First-principles data

According to MACE-MPA-0 (machine-learned potential), alpha-Ti(0001) surface (P63/mmc) (7.0 Å thick film) has a surface energy of 1.8 J/m². When Ti (P63/mmc) is measured, the mean surface energy is 1.7 J/m².